Crystal, Case, Theory, Remark, Result
"GaN(10-10), with one NH2 on each top Ga and one H on each top N", "Hf atom (in Cl3Hf; bonded to 3 Cl, and to 2 N of the surface) of the adsorbed product of the step N-H* + HfCl4 → N-HfCl3* + HCl, coverage 1.01 per nm²", r2SCAN ΔSCF on r2SCAN+rVV10 geometries, not checked against measurements; the product may have lower forms; less sure for a transition metal in a compound, XPS chemical shift of Hf 4f7/2 vs. Hf bonded to 4 Cl in HfCl4(g) -3.74 eV; initial-state contribution to the hafnium 4f7/2 chemical shift from hafnium with 4 bonded chlorine neighbours in HfCl4 vapour -2.44 eV; screening term in ΔE_B(Hf 4f7/2) relative to Hf bound to 4 Cl in HfCl4(g) -1.30 eV
Si(100)-(2×1):H with H–Si–Si–H dimers, "Hf atom (in C9H17HfN2; bonded to 2 N and 5 C, and to Si of the surface) of the adsorbed product of the step Si-H* + HfCp(NMe2)3 → Si-Hf(C5H5)(NMe2)2* + HNMe2, surface concentration Γ = 0.85 nm⁻²", HSE06 ΔSCF on r2SCAN+rVV10 geometries, not checked against measurements; the product may have lower forms; less sure for a transition metal in a compound, Hf 4f7/2 BE shift vs. Hf bound to 3 N and 5 C in CpHf(NMe2)3 vapor -0.13 eV
amorphous SiO2 surface at a coverage of 4.1 Si-CH3 groups per nm², "Hf atom (in a molecule with no bond to the surface; bonded to 4 N) of intact adsorbed Hf(NEtMe)4, surface concentration Γ = 0.69 nm⁻²", PBEsol ΔSCF on r2SCAN+rVV10 geometries, "not checked against measurements; one small patch, and a learned potential made the glass; less sure for a transition metal in a compound", Hf 4f7/2 binding energy minus that of Hf coordinated to 4 N in gas-phase TEMAHf -0.67 eV
hydroxylated (-111) surface of monoclinic HfO2 with 2.3 terminal and 2.3 bridging OH groups per nm², "surface Hf atom (bonded to 6 O, and to Cl of the adsorbate; 2.0 Å below the adsorbate-free surface's top heavy atom; one of 3 alike) beside the adsorbed product of the step O-H* + MoOCl4 → O-MoOCl3* + HCl, surface concentration Γ = 0.76 nm⁻²", r2SCAN ΔSCF on r2SCAN+rVV10 geometries, "its lab check passed, but had no case like this; the product may have lower forms; less sure for a transition metal in a compound", ΔE_B(Hf 4f7/2) relative to the substrate line 0.23 eV; initial-state term of ΔE_B(Hf 4f7/2) relative to the substrate line 0.23 eV; screening component of the substrate-referenced hafnium 4f7/2 binding-energy shift 0.00 eV
gaseous tetrakis(dimethylamido)hafnium (Hf(NMe2)4), "Hf atom (bonded to 4 N), isolated, in vacuum", r2SCAN ΔSCF on r2SCAN+rVV10 geometries, "its lab check passed, but lacked some of these elements; less sure for a transition metal in a compound", XPS chemical shift of Hf 4f7/2 vs. Hf bonded to 4 Cl in HfCl4(g) -4.07 eV; initial-state contribution to the hafnium 4f7/2 chemical shift from hafnium with 4 bonded chlorine neighbours in HfCl4 vapour -3.68 eV; screening term in ΔE_B(Hf 4f7/2) relative to Hf bound to 4 Cl in HfCl4(g) -0.39 eV
gaseous bis(cyclopentadienyl)dimethylhafnium (HfCp2Me2), "Hf atom (bonded to 12 C), isolated, in vacuum", HSE06 ΔSCF on r2SCAN+rVV10 geometries, "its lab check passed, but lacked some of these elements; less sure for a transition metal in a compound", XPS chemical shift of Hf 4f7/2 vs. Hf bonded to 4 Cl in HfCl4(g) -3.49 eV
clean Cu(111), "Hf atom (bonded to 4 O, and to 2 Cu of the surface) of intact adsorbed Hf(OMe)4, surface concentration Γ = 1.14 nm⁻²", RPBE ΔSCF on r2SCAN+rVV10 geometries, not checked against measurements; less sure for a transition metal in a compound, "core-level Hf 4f7/2 binding-energy shift (relative to Hf bonded to 4 O in gaseous Hf(OMe)4, after adding the adsorbate-free surface's work function) -0.93 eV"
pristine NiAl(110), "Hf atom (bonded to 4 Cl, and to Ni of the surface) of intact adsorbed HfCl4, surface concentration Γ = 1.08 nm⁻²", PBEsol ΔSCF on r2SCAN+rVV10 geometries, not checked against measurements; less sure for a transition metal in a compound, "Hf 4f7/2 chemical shift from hafnium bonded to 4 Cl in the free HfCl4 molecule, vacuum-referenced by adding the adsorbate-free surface's work function -3.31 eV"
"zinc-blende ZnS(110), with one H2S for each top Zn, a third of them split into SH and H", "Hf atom (in C6H18HfN3; bonded to 3 N, and to 2 S of the surface) of the adsorbed product of the step S-H* + Hf(NMe2)4 → S-Hf(NMe2)3* + HNMe2, surface concentration Γ = 0.82 nm⁻²", r2SCAN ΔSCF on r2SCAN+rVV10 geometries, "not checked against measurements; the surface is metastable, as it has a lower form; the product may have lower forms; less sure for a transition metal in a compound", Hf 4f7/2 binding energy shift relative to Hf bonded to 4 N in gas-phase Hf(NMe2)4 -0.15 eV; initial-state part of the Hf 4f7/2 shift (relative to Hf bonded to 4 N in gaseous Hf(NMe2)4) 0.92 eV; final-state (screening) part of the Hf 4f7/2 shift (relative to Hf bonded to 4 N in gaseous Hf(NMe2)4) -1.07 eV
"hydroxylated bixbyite Y2O3(111), with 3.1 bridging OH per nm²", "Hf atom (in Cl3Hf; bonded to 3 Cl, and to 2 O of the surface) of the adsorbed product of the step O-H* + HfCl4 → O-HfCl3* + HCl, coverage 0.52 per nm²", r2SCAN ΔSCF on r2SCAN+rVV10 geometries, not checked against measurements; the product may have lower forms; less sure for a transition metal in a compound, XPS chemical shift of Hf 4f7/2 vs. Hf bonded to 4 Cl in HfCl4(g) -3.92 eV; initial-state contribution to the hafnium 4f7/2 chemical shift from hafnium with 4 bonded chlorine neighbours in HfCl4 vapour -2.88 eV; screening term in ΔE_B(Hf 4f7/2) relative to Hf bound to 4 Cl in HfCl4(g) -1.04 eV
a-Al2O3 (7.2 F/nm²), "Hf atom (in Cl3Hf; bonded to 3 Cl, and to 2 F and O of the surface) of reacted HfCl4 (split into Cl3Hf (on F and O) and Cl (on Al)), surface concentration Γ = 0.90 nm⁻²", r2SCAN ΔSCF on r2SCAN+rVV10 geometries, "not checked against measurements; one small patch, and a learned potential made the glass; the surface is metastable, as it has a lower form; other products may be lower; less sure for a transition metal in a compound", XPS chemical shift of Hf 4f7/2 vs. Hf bonded to 4 Cl in HfCl4(g) -0.28 eV; initial-state contribution to the hafnium 4f7/2 chemical shift from hafnium with 4 bonded chlorine neighbours in HfCl4 vapour 0.49 eV; screening term in ΔE_B(Hf 4f7/2) relative to Hf bound to 4 Cl in HfCl4(g) -0.77 eV
hydroxylated β-Ga2O3(010) surface with 5.8 terminal and 5.8 bridging OH groups per nm², "Hf atom (in C6H18HfN3; bonded to 3 N, and to 4 O of the surface) of the adsorbed product of the step O-H* + Hf(NMe2)4 → O-Hf(NMe2)3* + HNMe2, surface concentration Γ = 0.73 nm⁻²", HSE06 ΔSCF on r2SCAN+rVV10 geometries, not checked against measurements; the product may have lower forms; less sure for a transition metal in a compound, Hf 4f7/2 binding energy shift relative to Hf bonded to 4 N in gas-phase Hf(NMe2)4 0.32 eV
hydroxyl-covered monoclinic ZrO2(-111) with a bridging OH density of 4.5 × 10¹⁴ cm⁻², "Hf atom (in C6H18HfN3; bonded to 3 N, and to 2 O of the surface) of the adsorbed product of the step O-H* + Hf(NMe2)4 → O-Hf(NMe2)3* + HNMe2, surface concentration Γ = 0.75 nm⁻²", PBEsol ΔSCF on r2SCAN+rVV10 geometries, not checked against measurements; the product may have lower forms; less sure for a transition metal in a compound, Hf 4f7/2 binding energy shift relative to Hf bonded to 4 N in gas-phase Hf(NMe2)4 -0.09 eV
pristine TiN(100), "Hf atom (bonded to 4 Br, and to N of the surface) of intact adsorbed HfBr4, surface concentration Γ = 0.86 nm⁻²", RPBE ΔSCF on r2SCAN+rVV10 geometries, not checked against measurements; less sure for a transition metal in a compound, "Hf 4f7/2 chemical shift from hafnium bonded to 4 Br in the free HfBr4 molecule, vacuum-referenced by adding the adsorbate-free surface's work function -5.10 eV"
clean Ir(111), "Hf atom (bonded to 4 I, and to 4 Ir of the surface) of intact adsorbed HfI4, surface concentration Γ = 0.98 nm⁻²", r2SCAN ΔSCF on r2SCAN+rVV10 geometries, "not checked against measurements; partly dissociated, with a bond stretched by over 18%; at best metastable, as a reacted form is lower; less sure for a transition metal in a compound", "Hf 4f7/2 chemical shift from hafnium bonded to 4 I in the free HfI4 molecule, vacuum-referenced by adding the adsorbate-free surface's work function -2.24 eV; initial-state (IS) shift of the Hf 4f7/2 core-electron binding energy from that of Hf attached to 4 I in gaseous HfI4, corrected by adding the adsorbate-free surface's work function 0.01 eV; Hf 4f7/2 binding-energy shift due to final-state effects, relative to hafnium bonded to 4 iodine atoms in gaseous HfI4, after adding the work function of the surface without adsorbates -2.25 eV"
clean Mo(110), "Hf atom (bonded to 4 Br, and to 4 Mo of the surface) of intact adsorbed HfBr4, surface concentration Γ = 0.89 nm⁻²", PBEsol ΔSCF on r2SCAN+rVV10 geometries, "not checked against measurements; partly dissociated, with a bond stretched by over 18%; less sure for a transition metal in a compound", "Hf 4f7/2 chemical shift from hafnium bonded to 4 Br in the free HfBr4 molecule, vacuum-referenced by adding the adsorbate-free surface's work function -3.65 eV"